1. SiGeC2 (#187), under biaxial strain of -1.5% in the (10-10) plane: rev-vdW-DF2 energy relative to the unstrained cell 4.942 meV/atom, mean in-plane stress, positive in tension -3.507 GPa